First-principles data

r2SCAN meta-GGA predicts that an O atom (bonded to 1 In and 3 Ga; to 1 In and 2 Ga without the defect; 3.43 Å from the defect) at an O vacancy holding one H (charge -1; as H on metal; the missing O was bonded to 1 In, 1 Ga and 1 Zn; nearest metals Ga at 1.7 Å, Zn at 1.7 Å, In at 2.4 Å, Ga at 2.6 Å and In at 2.9 Å) in amorphous InGaZnO4 (remark: not checked against measurements; a learned potential made the glass; it may ionize in a larger cell; metals trap two of the electrons, and in HSE06 such forms are almost never as stable as charge +1; without the cell's charged background, about 0.2 eV higher per unit of positive charge; with the core hole its sign may differ) has an initial-state O 1s binding-energy shift (relative to its element's mean in the defect-free film) of -0.16 eV and an initial-state O 1s binding-energy shift (relative to the same atom without the defect) of -0.05 eV. HSE06 ΔSCF on r²SCAN+rVV10 geometries gives a Hf atom (in Cl2Hf; bonded to 2 Cl, and to 3 O of the surface) of the adsorbed product of the step O-H* + O-HfCl3* → (O)2HfCl2* + HCl (earlier: HfCl4 binds at O-H and loses Cl as HCl) on hydroxylated α-Al2O3(0001), with 15.3 bridging OH per nm² (coverage 0.73 per nm²) (remark: its lab check passed, but had no case like this; its calibration, in a metal, may not carry over; the product may have lower forms; less sure for a transition metal in a compound) a core-level Hf 4f7/2 binding energy (from the vacuum level of the adsorbate-free surface, calibrated to one measured line) of 20.68 eV. harmonic transition-state theory on optB88-vdW//rev-vdW-DF2 gives CH3CH(CH3)OH* → CH3CH(CH3)O* + H* on Mo(110) already carrying 1.7 × 10¹⁴ C6H6/cm² (supercell area of 1.75 nm²) (remark: the same calculation in rev-vdW-DF2 missed its lab check on clean surfaces' barriers; may be too fast, as any rise to the separated fragments isn't counted) a log10 of the forward rate constant in s⁻¹ (200 °C) of 12.5, a log10 of the forward rate constant in s⁻¹ (300 °C) of 12.6 and a log10 of the forward rate constant in s⁻¹ (400 °C) of 12.6. r²SCAN on r²SCAN+rVV10 geometries predicts that a surface O atom (bonded to H and Hf, and to Ru of the adsorbate; 0.1 Å above the adsorbate-free surface's top heavy atom) beside the adsorbed product of the step Ru(dmbd)(CO)3 → Ru(dmbd)(CO)2* + CO (dmbd = 2,3-dimethylbutadiene) on hydroxylated monoclinic HfO2(-111), with 2.3 terminal OH and 2.3 bridging OH per nm² (coverage 0.76 per nm²) (remark: the product may have lower forms) has a Bader charge of O (ground state) of -1.29 e and a Bader charge of O (with the core hole, counting its charge) of -0.85 e. ωB97M-V/SMD//B3LYP-D4 predicts that HF2⁻-mediated Si–N bond breaking in the Si(NH2)2(OH)-NHSiH3 cluster model of silicon nitride in water (associative attack at 1 molar etchant, with 4 more water molecules included explicitly) (remark: this method missed its lab check) has a Gibbs energy of the product complex relative to the separated reactants (25 °C) of -22.8 kJ/mol. r²SCAN+rVV10//rev-vdW-DF2 gives the reaction TiCl4* + SiCl3* → TiCl3* + SiCl4* on Si/Ti-terminated Ti5Si3(0001) (remark: this method puts whole depositions too far uphill; run without spin, with rev-vdW-DF2's change with spin added; the program warned about an electronic state) a reaction energy (each species adsorbed separately) of 0.25 eV. r²SCAN+rVV10 on rescaled rev-vdW-DF2 geometries predicts that Si-terminated TaSi2(10-12) with one Ta atom 3.3 Å below the surface replaced by Rh (remark: the same calculation in rev-vdW-DF2 missed its lab check on pure metals) has a substitution energy (Rh taken from solid Rh, Ta returned to solid Ta) of 0.61 eV and a segregation energy (from the like site 4.2 Å deep, negative if this site is favored) of -0.42 eV. HSE06 hybrid DFT predicts that Tc on the Zr site (Tc_Zr) in baddeleyite (zirconium(IV) oxide) (charge 0, spin 3/2, about C1 symmetry, nucleus: Zr with 7 O at 2.06 to 2.29 Å, 3.36 Å from the atom with the most spin) (remark: hardly checked against measurements for such a metal; the isotropic part is numerically unsure by about 3 MHz; the isotropic part lacks core polarization) has an isotropic ⁹¹Zr hyperfine coupling a of -4.49 MHz.